First-principles data

Eu$_{2}$VBr$_{6}$ [R$\bar{3}$] was studied in PBE, where its computed smallest direct band-gap energy E$_{g}$,dir equals 0.70 eV.
Within HSE06, Li$_{4}$MoTc$_{2}$O$_{12}$ [Pnma] is found to have a computed smallest direct band-gap energy E$_{g}$,dir of 3.54 eV.